Simulation summary

* O16 Sr4 Ti3 Zr3 (11-1) surface (C2): r2SCAN surface formation energy 1.26 J/m²
* Bi2 Mg5 Te2 (203) surface (P42/nmc): r2SCAN+rVV10 surface formation energy 0.57 J/m²
* Al2 Cu1 N4 P1 (010) surface (Pmn21): r2SCAN surface formation energy 2.09 J/m²
* Nb2 O6 Sr1 (11-22) surface (P-31m): r2SCAN surface formation energy 0.78 J/m²
* Sc3Ti4WRu4Os4 (Fm-3m), (110) surface: r2SCAN surface formation energy 2.73 J/m²
* Ca3 Mg8 Rh3 Ru1 (101) surface (I4/mmm): r2SCAN surface formation energy 0.92 J/m²
* Al1 B3 Ca1 O7 (041) surface (Cmme): r2SCAN surface formation energy 1.30 J/m²
* Cu1 S8 Sc5 (310) surface (F-43m): r2SCAN surface formation energy 0.66 J/m²
* Ta2FeOsAl2 (Cmcm), (101) surface: r2SCAN surface formation energy 2.50 J/m²
* LaLu(BO3)2 (P21/m), (10-1) surface: r2SCAN surface formation energy 0.81 J/m²
* Ag4 Lu1 S8 Sc3 (001) surface (Pm): r2SCAN surface formation energy 0.67 J/m²
* B2 La1 O6 Y1 (101) surface (Pmn21): r2SCAN surface formation energy 0.95 J/m²
* Ti5Si3 (P63/mcm), (11-22) surface: r2SCAN surface formation energy 2.17 J/m²
* N12 Sc11 Zn1 (101) surface (Cmmm): PBEsol surface formation energy 1.58 J/m²
* Au1 Ca2 Sb1 (111) surface (Fm-3m): r2SCAN surface formation energy 0.56 J/m²
* Ir3 P2 Rh1 (100) surface (I41md): r2SCAN surface formation energy 2.03 J/m²
* Nb3 O1 Sn1 Ti5 (031) surface (C2221): PBEsol surface formation energy 2.16 J/m²
* Ge4 Lu7 O20 Rh1 (010) surface (P1): r2SCAN surface formation energy 1.11 J/m²
* Ni3B (Pnma), (121) surface, no spin: r2SCAN surface formation energy 2.62 J/m²
* Y3Bi2O (P4/nmm), (110) surface: r2SCAN surface formation energy 0.72 J/m²
* K2 Mg1 Ni1 O7 Si2 (10-10) surface (P312): r2SCAN+U surface formation energy 0.75 J/m²
* Ac3 Cu4 Si4 (015) surface (Immm): r2SCAN surface formation energy 1.11 J/m²
* B4 Bi3 Br5 (011) surface (P1): r2SCAN+rVV10 (remark: perhaps lowered by a distortion) surface formation energy 0.22 J/m²
* Al1 La3 Mn1 S7 (21-31) surface (P63): r2SCAN surface formation energy 0.75 J/m²